With HSE06, we obtain for the Al–N complex (Al_{Hf}–N_{O}) in monoclinic hafnia [P2_1/c] (charge +1, spin 1/2, on the O site with 3 Hf at a mean 2.08 Å, about C1 symmetry, nucleus: Hf with 7 O at 2.03 to 2.27 Å, 4.38 Å from the atom with the most spin) (remark: this charge is never the stable one; the isotropic part lacks core polarization) a principal ¹⁷⁷Hf hyperfine value (smallest in size) of 3.37 MHz, a principal ¹⁷⁷Hf hyperfine value (middle in size) of 3.46 MHz and a principal ¹⁷⁷Hf hyperfine value (largest in size) of 4.58 MHz.